Calculated properties

At the r2SCAN-D4//ωB97X-D3(BJ) level, the gas-phase dissociation TeH(NiPr2) → Te(NiPr2) + H (remark: not checked against measurements) shows a BDE at 0 K of 2.31 eV.
According to r2SCAN+rVV10, a neutral Se atom on Ge's site in 2×1-reconstructed clean Ge(001) (lateral cell area of 1.28 nm²) has a mean selenium–host bond length in the ninth atomic layer of 2.61 Å.
According to RPBE on r2SCAN geometries, nickel diffusing interstitially in NbB2 (space group P6/mmm, hexagonal) (remark: not checked against measurements) has a migration barrier within the (001) plane of 2.38 eV, a migration energy for three-dimensional diffusion of 2.56 eV, a solution energy at the highest saddle point, relative to bulk Ni of 6.92 eV, an energy of the true interstitial relative to the lowest-energy configuration, in which it occupies a host site of 2.19 eV and an interstitial migration energy Em along a path that never takes a substitutional site of 0.19 eV.
At the LAK on r2SCAN geometries level, an O atom (bonded to 2 In, 1 Ga and 1 Zn; 3.43 Å from the defect) at an O vacancy (charge 0; the missing O was bonded to 2 In and 1 Ga; nearest metals In at 1.3 Å, In at 1.8 Å, Ga at 2.9 Å, Zn at 3.3 Å and Zn at 3.5 Å) in amorphous InGaZnO_x (In/Ga/Zn molar ratio 1/3/2) (remark: such values missed their lab check; a learned potential made the glass) shows a ¹⁷O quadrupolar coupling constant C_Q of -2.59 MHz.
At the PBEsol on HSE06 geometries level, gallium on the phosphorus site (Ga_P) in GaP (charge -1, spin 1/2, about Cs symmetry, nucleus: Ga with 4 P at 2.36 Å, 6.01 Å from the atom with the most spin, mean of 2 alike) shows a ∫(ρ↑ − ρ↓) dV over the atom's Voronoi cell of 0.018 electrons.
According to r²SCAN, a Zn atom (bonded to 4 O; 3.48 Å from the defect) at interstitial H (charge -1; as a hydroxyl; nearest metals In at 2.6 Å, Zn at 2.6 Å, In at 2.6 Å, In at 2.9 Å and Zn at 2.9 Å) in amorphous indium-zinc oxide (1:1 In:Zn) (remark: not checked against measurements; a learned potential made the glass; metals trap two of the electrons, and in HSE06 such forms are almost never as stable as charge +1; includes a lasting rearrangement of the glass; without the cell's charged background, about 0.2 eV higher per unit of positive charge; with the core hole its sign may differ) has an initial-state ΔBE(Zn 1s) vs. the Zn mean in the defect-free film of 0.07 eV and an initial-state Zn 1s core-level binding energy shift relative to the same atom in the defect-free structure of 0.02 eV.
According to rev-vdW-DF2 with HSE06 band edges, Bi on Sb's site in zinc-blende GaSb (space group F-43m) (with the pure elements as reservoirs) (remark: an unsure finite-size correction; not checked against measurements) has a defect formation energy at mid-gap of 0.44 eV and a most stable charge state with the Fermi level at midgap of 0.00 e.
According to HSE06, Ag on Zr's site in monoclinic ZrO2 (space group P21/c) (net spin 1 μB at charge 0 and 0 μB at charge -1) (remark: one charge is never the lowest (negative U); the same atoms are lower as another defect; from an extrapolated curve; such values missed their lab check) has a Franck–Condon relaxation energy in charge state 0 after a vertical transition from charge state -1 of 1.25 eV and a HR factor, q = 0, starting at the q = -1 geometry of 32.
According to binary-encounter-Bethe (BEB) theory on Hartree-Fock orbitals with an ωB97M-V threshold, gaseous Mo(NtBu)(NMe2) (name: (tert-butylimido)(dimethylamido)molybdenum) (remark: not checked against measurements) has a total ionization cross section at an incident electron energy of 8 eV of 0.208 Å², a total ionization cross section at an incident electron energy of 10 eV of 0.868 Å² and a total ionization cross section at an incident electron energy of 12 eV of 1.84 Å².
At the HISS level, oxygen vacancy (V_O) close to the interface between amorphous La2O3 and amorphous SiO2 (6.0 Å deep in the a-SiO2 layer measured from interface 1, bonded to 2 Si) (remark: one site in one model; the same calculation in HSE06 missed its lab check) shows a Hubbard U of the defect level, U_eff, with q = +1 as the middle charge state of -0.73 eV, a Hubbard U of the defect level, U_eff, with q = 0 as the middle charge state of 6.57 eV and a Hubbard U of the defect level, U_eff, with q = -1 as the middle charge state of -1.93 eV.
According to r2SCAN ΔSCF, an O atom (neighbours Zn at 1.99 Å (which has 4 O), In at 2.10 Å (6 O), In at 2.11 Å (6 O), In at 2.21 Å (4 O); 2.76 Å from the defect) at an O vacancy holding one H (charge -1; as H on metal; the missing O was bonded to 4 In; nearest metals In at 2.0 Å, In at 2.0 Å, In at 2.5 Å, In at 2.5 Å and Zn at 3.4 Å) in amorphous InGaZnO_x (In/Ga/Zn molar ratio 10/1/1) (remark: not checked against measurements; a learned potential made the glass; it may ionize in a larger cell; metals trap two of the electrons, and in HSE06 such forms are almost never as stable as charge +1; without the cell's charged background, about 0.2 eV higher per unit of positive charge) has an oxygen 1s core-level binding energy minus its mean value in the film without defects of -0.07 eV.
According to HSE06, an oxygen-vacancy complex (O_C–V_C) in C (space group Fd-3m, cubic) (charge +1, spin 1/2, about Cs symmetry, nucleus: C with 3 C at 1.49 to 1.51 Å, 2.66 Å from the atom with the most spin) (remark: may be spin-contaminated) has a carbon-13 contact hyperfine coupling of -130 MHz, a ¹³C anisotropic hyperfine parameter b (A∥ = a + 2b) of -43.1 MHz, a ∫(ρ↑ − ρ↓) dV over the atom's Voronoi cell of -0.422 electrons, an atomic s spin population ρs (PAW sphere) of -0.026 electrons and a spin-up minus spin-down p occupation in the atom's PAW sphere of -0.244 electrons.
At the LAK on r2SCAN geometries level, a Ga atom (neighbours O at 1.86, 1.93 and 1.99 Å; nearest metal Ga at 2.94 Å; 3.07 Å from the defect) with the most spin in its sphere at an O vacancy holding one H (charge 0; as H on metal; the missing O was bonded to 2 Ga and 1 Zn; nearest metals Ga at 1.6 Å, Zn at 2.1 Å, Ga at 2.8 Å, Ga at 3.1 Å and Ga at 3.2 Å) in amorphous gallium-zinc oxide (5:1 Ga:Zn) (remark: a learned potential made the glass; this form is never the stable one in HSE06) shows a s contribution to the local spin moment in the PAW sphere of 0.201 electrons, an on-site p spin magnetisation within the PAW radius of 0.097 electrons and a d-orbital spin population in the atom's PAW sphere of 0.004 electrons.
At the r2SCAN+rVV10 level, a surface In atom (bonded to 2 As, and to F and Cl of the adsorbate; 0.7 Å below the adsorbate-free surface's top heavy atom) beside reacted ClF3 (split into Cl (on As and In), F (on Ga), F (on In) and F (on Ga and In)) on clean In0.5Ga0.5As(110) (surface coverage 0.69 nm⁻²) (remark: the alloy is an ordered stand-in; other products may be lower) shows a shortest In–As bond length of 2.55 Å, a longest In–As bond of 2.57 Å, an In(surface)-F(adsorbate) bond distance of 2.09 Å and an In(surface)-Cl(adsorbate) bond distance of 2.71 Å.
At the LAK on r2SCAN geometries level, arsenic-doped diamond (Fd-3m, 1.56% of C sites substituted, 2.8×10²¹ cm⁻³) (neutral dopants on a regular lattice, r2SCAN cell of the dopant-free crystal, SOC off) (remark: the same calculation in HSE06 missed its lab check) shows an electron effective mass from the plasma frequency of 0.452 m_0 and an ωp (unscreened) of 2.91 eV.
At the ωB97X-D3(BJ) level, the reactant complex for oxidative addition of PH3 to Ir(acac)(CO) in the gas phase, giving IrH(acac)(PH2)(CO) (singlet; acac: acetylacetonate) shows a S − ΣS(free reactants) at 298 K, 1 bar of -157.3 J/(mol K) and a total Hirshfeld charge of the reactant 1 fragment of -0.22 e.
At the GGA-PBEsol level, antipolar orthorhombic (Pbca) ZrO2 with Pr on 12.5% of the cation sites and compensating vacancies on 3.12% of the O sites (stress-free, one quasi-random Zr28Pr4O62 cell) (remark: not checked against measurements) shows a pseudocubic short-axis length of 5.115 Å, a median of the three pseudocubic lattice parameters of 5.163 Å and a length of the longest pseudocubic cell edge of 5.238 Å.
According to r²SCAN, an oxygen interstitial (O_i) in HfO2 (space group Pca21, orthorhombic) (M_tot = 1 μ_B at q = -1, M_tot = 0 μ_B at q = -2) (remark: one charge is never the lowest (negative U); from an extrapolated curve; such values missed their lab check) has a Franck–Condon relaxation energy in charge state -1 after a vertical transition from charge state -2 of 1.18 eV and a HR factor, q = -1, starting at the q = -2 geometry of 38.
At the HSE06 on r2SCAN geometries level, an O atom (neighbours Ga at 1.84 Å (which has 4 O), Ga at 1.87 Å (3 O), Zn at 1.94 Å (5 O); 3.18 Å from the defect) at an O vacancy holding one H (charge 0; as H on metal; the missing O was bonded to 1 Ga and 3 Zn; nearest metals Zn at 1.7 Å, Zn at 1.9 Å, Ga at 2.1 Å, Zn at 2.2 Å and In at 3.4 Å) in amorphous InGaZnO4 (a-InGaZnO4) (remark: a learned potential made the glass; it may ionize in a larger cell; this form is never the stable one in HSE06) shows a s contribution to the local spin moment in the PAW sphere of 0.005 electrons and an on-site p spin magnetisation within the PAW radius of 0.058 electrons.
According to harmonic transition-state theory on r2SCAN+rVV10//rev-vdW-DF2, the bond-breaking step that turns adsorbed AlH2Cl into adsorbed AlHCl plus hydrogen adatom on Al/Ru-terminated RuAl(110) (remark: the same calculation in rev-vdW-DF2 missed its lab check on barriers; the slab's lower magnetic state isn't used) has a lg(k_fwd/s⁻¹) at 200 °C of 12.7, a lg(k_fwd/s⁻¹) at 300 °C of 12.8, a lg(k_fwd/s⁻¹) at 400 °C of 12.8 and a common logarithm of the reaction probability per molecule striking the surface from the gas at 300 °C of 0.0.
At the HSE06 on r2SCAN geometries level, an O atom (bonded to 1 In and 3 Ga; 3.75 Å from the defect) at an O vacancy holding one H (charge +1; as H on metal; the missing O was bonded to 1 In and 2 Ga; nearest metals Ga at 2.0 Å, In at 2.1 Å, Ga at 3.0 Å, Ga at 3.1 Å and Ga at 3.6 Å) in amorphous indium-gallium oxide (1:5 In:Ga) (remark: such values missed their lab check; a learned potential made the glass) shows a ¹⁷O quadrupolar coupling constant C_Q of -2.51 MHz.
According to HSE06 on r2SCAN geometries, a Zn atom (bonded to 6 O; to 5 O without the defect; 2.55 Å from the defect) at interstitial H (charge -1; as a hydroxyl; nearest metals Ga at 2.4 Å, Zn at 2.6 Å, In at 2.8 Å, Ga at 3.0 Å and Ga at 3.1 Å) in amorphous InGaZnO_x (In/Ga/Zn molar ratio 2/3/1) (remark: such values missed their lab check; a learned potential made the glass; metals trap two of the electrons, and in HSE06 such forms are almost never as stable as charge +1; includes a lasting rearrangement of the glass) has a zinc-67 quadrupolar coupling C_Q of 15.1 MHz.
According to r2SCAN on HSE06 geometries, Mo on Al's site in alpha-Al2O3 (space group R-3c) (charge +1, spin 1, about C1 symmetry, nucleus: Al with 6 O at 1.82 to 2.01 Å, 2.87 Å from the atom with the most spin) (remark: the isotropic part lacks core polarization) has an isotropic hyperfine parameter a for ²⁷Al of 6.46 MHz and a ²⁷Al dipolar hyperfine coupling b (A∥ = a_iso + 2b) of 0.78 MHz.
According to HSE06 on r2SCAN geometries, an In atom (with a share of the trapped electrons; neighbours O at 2.14, 2.31, 2.31 and 2.45 Å; nearest metal In at 2.91 Å; 4.28 Å from the defect) at interstitial H (charge -1; as a hydroxyl; nearest metals Ga at 2.7 Å, Ga at 2.7 Å, In at 2.8 Å, In at 2.8 Å and Ga at 3.2 Å) in amorphous indium-gallium oxide (3:1 In:Ga) (remark: such values missed their lab check, which had only other elements; a learned potential made the glass; metals trap two of the electrons, and in HSE06 such forms are almost never as stable as charge +1; includes a lasting rearrangement of the glass; the sign means little, as η is near 1) has an indium-115 quadrupolar coupling C_Q of -351 MHz and an electric-field-gradient (EFG) asymmetry η of 0.98.
At the r²SCAN level, an In atom (bonded to 6 O; to 5 O without the defect; 3.50 Å from the defect) at interstitial H (charge -1; as a hydroxyl; nearest metals Zn at 2.2 Å, In at 2.4 Å, In at 2.5 Å, In at 2.7 Å and In at 3.1 Å) in amorphous indium-zinc oxide (5:1 In:Zn) (remark: not checked against measurements; a learned potential made the glass; the structure isn't a minimum in HSE06; it may ionize in a larger cell; metals trap two of the electrons, and in HSE06 such forms are almost never as stable as charge +1; includes a lasting rearrangement of the glass; without the cell's charged background, about 0.2 eV higher per unit of positive charge; with the core hole its sign may differ) shows an initial-state ΔBE(In 1s) vs. the In mean in the defect-free film of -0.13 eV and an initial-state In 1s core-level binding energy shift relative to the same atom in the defect-free structure of -0.54 eV.
According to RPBE on r2SCAN geometries, scandium diffusion by exchange with a vacancy in W (space group Pm-3n, cubic) (on the W sublattice, in a pair with one W vacancy) (remark: not checked against measurements) has a migration energy along [010] of 3.45 eV, an upper bound on the migration barrier for three-dimensional diffusion of 3.57 eV, a highest saddle-point energy for solute jumps, relative to the most stable solute–vacancy pair of 3.45 eV and an Eb(solute–vacancy), with Eb > 0 for attraction of 0.70 eV.
At the HSE06 ΔSCF on r2SCAN+rVV10 geometries level, a surface O atom (bonded to 5 Mg, and to Cl of the adsorbate; 0.2 Å above the adsorbate-free surface's top heavy atom) beside intact adsorbed ClF3 on bare MgO(100) (coverage 0.71 per nm²) (remark: its lab check passed, but had no case like this; at best metastable, as a reacted form is lower; less sure, as electrons probably drifted into a level that the hole pulls down) shows an O 1s BE (vs. E_vac of the adsorbate-free surface, one-point calibration to experiment) of 535.03 eV and an O 1s BE shift from the substrate signal of 1.34 eV.
At the r2SCAN+rVV10 level, a surface Co atom (bonded to 7 Si, and to Ga of the adsorbate; 0.5 Å below the adsorbate-free surface's top heavy atom) beside intact adsorbed GaCl3 on bare CoSi2(111) slab whose topmost trilayer is Si–Co–Si (surface coverage 0.91 nm⁻²) (remark: partly dissociated, with a bond stretched by over 18%; at best metastable, as a reacted form is lower) shows a shortest Co–Si bond length of 2.28 Å, a longest Co–Si bond of 2.37 Å and a Co(surface)-Ga(adsorbate) bond distance of 2.30 Å.
According to GGA-PBEsol, Ta48Al12N40 (amorphous) (quenched from the melt) (remark: a learned potential made the glass) has a volumetric mass density of 12.1 g/cm^3.
At the r2SCAN-D4/SMD//B3LYP-D4 level, Si–O bond cleavage in SiF3-OSn(OH)3 (tin silicate cluster model) by HF2⁻ in aqueous solution (extra explicit waters: 3, etchant: 1 M, mechanism: associative) (remark: this method missed its lab check; includes the metal's uptake of water; the metal may hold too few waters; forms with a further bridge, which can be much lower, were left out) shows an Int3 adduct free energy vs. free reactants (25 °C) of -81.8 kJ/mol, a ΔG of adduct intermediate IM4 with respect to the separate reactants at 25 °C of -80.7 kJ/mol, a relative Gibbs energy of transition state 5 (Si–O scission, 25 °C, separated reactants = 0) of -54.6 kJ/mol and a free energy of the product complex with respect to the isolated reactants at 25 °C of -99.3 kJ/mol.
At the PBEsol ΔSCF on r2SCAN+rVV10 geometries level, a surface Ta atom (bonded to 5 N, and to N of the adsorbate; 0.6 Å below the adsorbate-free surface's top heavy atom) beside intact adsorbed NH3 on clean, distorted cubic TaN(100) surface (surface coverage 0.65 nm⁻²) (remark: its lab check passed, but had no case like this; the thin slab distorts; the surface is metastable, as it has a lower form; the slab is probably too thin, so it may be 0.4 eV off; its calibration, in a metal, may not carry over) shows a Ta 4f7/2 BE (vs. EF, one-point calibration to experiment) of 23.72 eV.
According to HSE06 on r2SCAN geometries, an O atom (bonded to 1 In, 1 Ga and 2 Zn; 3.36 Å from the defect) at an O vacancy (charge +2; the missing O was bonded to 2 In and 1 Ga; nearest metals Ga at 2.3 Å, In at 2.5 Å, In at 2.6 Å, Zn at 2.9 Å and In at 3.1 Å) in amorphous In-Ga-Zn oxide (In:Ga:Zn = 3:2:1) (remark: such values missed their lab check; a learned potential made the glass) has a ¹⁷O quadrupolar coupling constant C_Q of -3.19 MHz.